Calculated properties

## molybdenum phosphide (MoP2) [Cmc21]
DFT (r2SCAN) results
plasma frequency along the a axis: 2.1 eV
plasma frequency along the b axis: 1.8 eV
plasma energy along the c axis: 2.4 eV

## CdCN2 [R-3m]
hybrid DFT (HSE06) results
optical dielectric constant: 3.99
index of refraction: 2.00
linear birefringence: 0.631
below-gap reflectance: 0.111
electronic polarizability: 6.30 Å³ per formula unit